Computed values

r²SCAN predicts that a free-standing 0.48 nm thick (0001) film of MoP in P-6m2 (3 atomic layers, both faces Mo-terminated) (remark: not checked against measurements) has a per-atom excess energy E_exc vs. bulk (0 K, extra atoms vs. Mo metal) of 1.305 eV/atom and a 0 K surface excess energy per nominal area with a metallic Mo reservoir for off-stoichiometric atoms of 3.46 J/m2. PBEsol on rescaled r²SCAN geometries predicts that a freestanding NW (wire axis ∥ [110], D = 1.03 nm) of Ag in #225 (14 atoms/cell) (remark: not checked against measurements) has a formation energy per atom relative to the parent bulk crystal at 0 K of 0.469 eV/atom and an excess energy normalized by the nominal surface area at 0 K of 1.15 J/m2. PBEsol on rescaled r²SCAN geometries gives a free-standing 0.62 nm thick (111) film of NiSi2 in Fm-3m (6 atomic layers, both faces Si-terminated and cut 0.78 Å above the next Ni layer) (remark: not checked against measurements) a formation energy per atom relative to the parent bulk crystal at 0 K of 0.331 eV/atom and an excess energy normalized by the nominal surface area at 0 K of 1.26 J/m2. RPBE on rescaled r²SCAN geometries gives an unsupported (111) film with a thickness of 0.41 nm, made of AlNi in #221 (atomic layers: 5, termination: Al on both faces) (remark: not checked against measurements) a per-atom excess energy E_exc vs. bulk (0 K, extra atoms vs. Al metal) of 0.477 eV/atom and a 0 K surface excess energy per nominal area with a metallic Al reservoir for off-stoichiometric atoms of 1.30 J/m2. RPBE on rescaled r²SCAN geometries gives an unsupported (110) film with a thickness of 3.06 nm, made of Au in #225 (thickness of 21 atomic planes) (remark: not checked against measurements) a formation energy per atom relative to the parent bulk crystal at 0 K of 0.050 eV/atom and an excess energy normalized by the nominal surface area at 0 K of 0.67 J/m2. PBEsol on rescaled r²SCAN geometries gives a freestanding NW (wire axis ∥ [110], D = 1 nm) of CoSi in #198 (wire stoichiometry Co23Si23, 46 atoms in the 1D unit cell) (remark: not checked against measurements) a formation energy per atom relative to the parent bulk crystal at 0 K of 0.708 eV/atom and an excess energy normalized by the nominal surface area at 0 K of 2.68 J/m2. r²SCAN gives an unsupported (001) film with a thickness of 3.05 nm, made of AlTi in #123 (15-atomic-layer film, symmetric Al termination, indexed in the four-atom cell setting) (remark: not checked against measurements) a per-atom excess energy E_exc vs. bulk (0 K, extra atoms vs. Al metal) of 0.089 eV/atom and a 0 K surface excess energy per nominal area with a metallic Al reservoir for off-stoichiometric atoms of 1.36 J/m2. r²SCAN predicts that a free-standing 3.11 nm thick (111) film of Ir in Fm-3m (14 atomic layers) (remark: not checked against measurements) has a formation energy per atom relative to the parent bulk crystal at 0 K of 0.144 eV/atom and an excess energy normalized by the nominal surface area at 0 K of 2.51 J/m2. RPBE on rescaled r²SCAN geometries predicts that a freestanding NW (wire axis ∥ [111], D = 0.86 nm) of Mo in #229 (10 atoms/cell) (remark: not checked against measurements) has a formation energy per atom relative to the parent bulk crystal at 0 K of 1.325 eV/atom and an excess energy normalized by the nominal surface area at 0 K of 2.86 J/m2. r²SCAN gives a freestanding NW (wire axis ∥ [111], D = 0.59 nm) of AlPt in #198 (wire stoichiometry Al8Pt8, 16 atoms in the 1D unit cell) (remark: not checked against measurements; partly reconstructed from the ideal cut) a formation energy per atom relative to the parent bulk crystal at 0 K of 1.164 eV/atom and an excess energy normalized by the nominal surface area at 0 K of 1.90 J/m2. RPBE on rescaled r²SCAN geometries predicts that a free-standing 0.57 nm thick (001) film of TaP in I41md (4 atomic layers, unlike faces with the top one Ta-terminated) (remark: not checked against measurements) has a formation energy per atom relative to the parent bulk crystal at 0 K of 0.804 eV/atom and an excess energy normalized by the nominal surface area at 0 K of 2.30 J/m2. r²SCAN predicts that a free-standing 1.09 nm diameter [100] nanowire of NiSi in Pnma (40 atoms per repeat, as Ni20Si20) (remark: not checked against measurements; partly reconstructed from the ideal cut) has a formation energy per atom relative to the parent bulk crystal at 0 K of 0.534 eV/atom and an excess energy normalized by the nominal surface area at 0 K of 1.96 J/m2. RPBE on rescaled r²SCAN geometries predicts that a free-standing 0.63 nm diameter [2-1-10] nanowire of Os in P63/mmc (6 atoms per repeat) (remark: not checked against measurements) has a formation energy per atom relative to the parent bulk crystal at 0 K of 1.866 eV/atom and an excess energy normalized by the nominal surface area at 0 K of 3.27 J/m2. r²SCAN gives an unsupported (111) film with a thickness of 0.21 nm, made of Cu in #225 (1 ML thick) (remark: not checked against measurements) a formation energy per atom relative to the parent bulk crystal at 0 K of 0.931 eV/atom and an excess energy normalized by the nominal surface area at 0 K of 1.35 J/m2. RPBE on rescaled r²SCAN geometries predicts that a free-standing 0.8 nm thick (100) film of CuAl2 in I4/mcm (8 atomic layers, both faces Al-terminated and cut 1.09 Å above the next Al layer) (remark: not checked against measurements) has a per-atom excess energy E_exc vs. bulk (0 K, extra atoms vs. Al metal) of 0.232 eV/atom and a 0 K surface excess energy per nominal area with a metallic Al reservoir for off-stoichiometric atoms of 0.99 J/m2. r²SCAN gives a freestanding NW (wire axis ∥ [100], D = 0.6 nm) of CoSi2 in #225 (wire stoichiometry Co4Si8, 12 atoms in the 1D unit cell) (remark: not checked against measurements; partly reconstructed from the ideal cut; magnetic here, unlike the bulk, perhaps spuriously) a formation energy per atom relative to the parent bulk crystal at 0 K of 1.121 eV/atom and an excess energy normalized by the nominal surface area at 0 K of 2.15 J/m2. r²SCAN predicts that an unsupported (100) film with a thickness of 1.83 nm, made of Nb in #229 (thickness of 11 atomic planes) (remark: not checked against measurements) has a formation energy per atom relative to the parent bulk crystal at 0 K of 0.299 eV/atom and an excess energy normalized by the nominal surface area at 0 K of 2.39 J/m2. r²SCAN predicts that a free-standing 0.78 nm thick (111) film of RuAl in Pm-3m (9 atomic layers, both faces Al-terminated) (remark: not checked against measurements) has a per-atom excess energy E_exc vs. bulk (0 K, extra atoms vs. Al metal) of 0.422 eV/atom and a 0 K surface excess energy per nominal area with a metallic Al reservoir for off-stoichiometric atoms of 1.97 J/m2. r²SCAN on rescaled PBEsol geometries predicts that a freestanding NW (wire axis ∥ [111], D = 1.06 nm) of AlCo in #221 (wire stoichiometry Al19Co19, 38 atoms in the 1D unit cell) (remark: not checked against measurements) has a formation energy per atom relative to the parent bulk crystal at 0 K of 0.699 eV/atom and an excess energy normalized by the nominal surface area at 0 K of 2.63 J/m2. r²SCAN predicts that a freestanding NW (wire axis ∥ [111], D = 1.56 nm) of AlIr in #221 (wire stoichiometry Al37Ir37, 74 atoms in the 1D unit cell) (remark: not checked against measurements) has a formation energy per atom relative to the parent bulk crystal at 0 K of 0.519 eV/atom and an excess energy normalized by the nominal surface area at 0 K of 2.42 J/m2. RPBE on rescaled r²SCAN geometries gives a freestanding NW (wire axis ∥ [100], D = 1.03 nm) of Al in #225 (21 atoms/cell) (remark: not checked against measurements) a formation energy per atom relative to the parent bulk crystal at 0 K of 0.407 eV/atom and an excess energy normalized by the nominal surface area at 0 K of 1.02 J/m2. r²SCAN predicts that a free-standing 1.15 nm diameter [10-10] nanowire of Ru in P63/mmc (36 atoms per repeat) (remark: not checked against measurements; magnetic here, unlike the bulk, perhaps spuriously) has a formation energy per atom relative to the parent bulk crystal at 0 K of 1.007 eV/atom and an excess energy normalized by the nominal surface area at 0 K of 3.43 J/m2. PBEsol on rescaled r²SCAN geometries gives an unsupported (100) film with a thickness of 0.43 nm, made of AlMo3 in #223 (3 atomic layers thick, with two Al/Mo-terminated surfaces) (remark: not checked against measurements) a per-atom excess energy E_exc vs. bulk (0 K, extra atoms vs. Al metal) of 1.220 eV/atom and a 0 K surface excess energy per nominal area with a metallic Al reservoir for off-stoichiometric atoms of 2.83 J/m2. r²SCAN gives a free-standing 1.19 nm diameter [100] nanowire of TiN in Fm-3m (50 atoms per repeat, as Ti25N25) (remark: not checked against measurements) a formation energy per atom relative to the parent bulk crystal at 0 K of 0.358 eV/atom and an excess energy normalized by the nominal surface area at 0 K of 1.80 J/m2.